Simulation summary

At the phonons alone in r2SCAN, at 300 K level, Ca3MgAg3 (space group Cmcm) (spin-orbit: if heavy) shows a phonon-limited resistivity at 300 K in r2SCAN, with any correction for spin-orbit coupling of 15.78 μΩ cm and a mean free path of electrons at 300 K in r2SCAN, with any correction for spin-orbit coupling of 10.6 nm.
According to the Boltzmann equation for a metal (on r2SCAN's electron-phonon coupling, with PBEsol's spin-orbit correction), the Lu-Pd-Au compound LuPd<sub>2</sub>Au<sub>2</sub> (space group Cmmm, orthorhombic) (spin-orbit: if heavy) has a phonon-limited resistivity at 300 K in r2SCAN, with any correction for spin-orbit coupling of 9.72 μΩ cm, a phonon-limited resistivity at 300 K along the best direction of 6.60 μΩ cm, a ratio of the highest to the lowest resistivity by direction of 2.35, a mean free path of electrons at 300 K in r2SCAN, with any correction for spin-orbit coupling of 29.2 nm, a Drude lifetime of the electrons at 300 K in r2SCAN, with any correction for spin-orbit coupling of 33.6 fs and a resistivity at 300 K of a square wire 8 nm wide in r2SCAN, with any correction for spin-orbit coupling of 21.5 μΩ cm.
According to the Boltzmann equation for a metal (on r2SCAN's electron-phonon coupling, with PBEsol's spin-orbit correction), the Li-Pt-Al compound LiPtAl<sub>2</sub> (space group Fm-3m, cubic) (spin-orbit: if heavy) has a phonon-limited resistivity at 300 K in r2SCAN, with any correction for spin-orbit coupling of 6.80 μΩ cm, a phonon-limited resistivity at 300 K along the best direction in r2SCAN, with any correction for spin-orbit coupling of 6.80 μΩ cm, a ratio of the highest to the lowest resistivity by direction in r2SCAN, with any correction for spin-orbit coupling of 1.00, a mean free path of electrons at 300 K in r2SCAN, with any correction for spin-orbit coupling of 18.6 nm, a Drude lifetime of the electrons at 300 K of 16.1 fs and a resistivity at 300 K of a square wire 8 nm wide in r2SCAN, with any correction for spin-orbit coupling of 18.2 μΩ cm.
At the phonons alone in r2SCAN, at 300 K level, the Ti-Zn-Al compound TiZnAl<sub>6</sub> (space group P4/mmm, tetragonal) (spin-orbit: if heavy) shows a phonon-limited resistivity at 300 K in r2SCAN, with any correction for spin-orbit coupling of 15.94 μΩ cm and a mean free path of electrons at 300 K in r2SCAN, with any correction for spin-orbit coupling of 7.1 nm.
According to the Boltzmann equation for a metal (on r2SCAN's electron-phonon coupling, with PBEsol's spin-orbit correction), ZrPd2Pt (space group Cmcm) (spin-orbit: if heavy) has a phonon-limited resistivity at 300 K in r2SCAN, with any correction for spin-orbit coupling of 17.47 μΩ cm, a phonon-limited resistivity at 300 K along the best direction in r2SCAN, with any correction for spin-orbit coupling of 13.96 μΩ cm, a ratio of the highest to the lowest resistivity by direction in r2SCAN, with any correction for spin-orbit coupling of 1.65, a mean free path of electrons at 300 K of 23.1 nm, a Drude lifetime of the electrons at 300 K in r2SCAN, with any correction for spin-orbit coupling of 29.0 fs and a resistivity at 300 K of a square wire 8 nm wide in r2SCAN, with any correction for spin-orbit coupling of 34.3 μΩ cm.
According to the Boltzmann equation for a metal (on r2SCAN's electron-phonon coupling, with PBEsol's spin-orbit correction), OsIrAl2 (space group Fm-3m) (spin-orbit: if heavy) has a phonon-limited resistivity at 300 K in r2SCAN, with any correction for spin-orbit coupling of 7.54 μΩ cm, a phonon-limited resistivity at 300 K along the best direction in r2SCAN, with any correction for spin-orbit coupling of 7.54 μΩ cm, a ratio of the highest to the lowest resistivity by direction in r2SCAN, with any correction for spin-orbit coupling of 1.00, a mean free path of electrons at 300 K in r2SCAN, with any correction for spin-orbit coupling of 15.0 nm, a Drude lifetime of the electrons at 300 K in r2SCAN, with any correction for spin-orbit coupling of 16.4 fs and a resistivity at 300 K of a square wire 8 nm wide in r2SCAN, with any correction for spin-orbit coupling of 18.2 μΩ cm.
According to the Boltzmann equation for a metal (on r2SCAN's electron-phonon coupling, with PBEsol's spin-orbit correction), NaSrCu2Sb2 (space group P-3m1) (spin-orbit: if heavy) has a phonon-limited resistivity at 300 K in r2SCAN, with any correction for spin-orbit coupling of 16.17 μΩ cm, a phonon-limited resistivity at 300 K along the best direction of 10.82 μΩ cm, a ratio of the highest to the lowest resistivity by direction of 124.03, a mean free path of electrons at 300 K in r2SCAN, with any correction for spin-orbit coupling of 19.3 nm, a Drude lifetime of the electrons at 300 K in r2SCAN, with any correction for spin-orbit coupling of 23.1 fs and a resistivity at 300 K of a square wire 8 nm wide in r2SCAN, with any correction for spin-orbit coupling of 23.5 μΩ cm.
According to phonons alone in r2SCAN, at 300 K, the Sr-Cu-Al compound SrCuAl<sub>3</sub> (space group I4mm, tetragonal) (spin-orbit: if heavy) has a phonon-limited resistivity at 300 K in r2SCAN, with any correction for spin-orbit coupling of 10.89 μΩ cm and a mean free path of electrons at 300 K in r2SCAN, with any correction for spin-orbit coupling of 12.7 nm.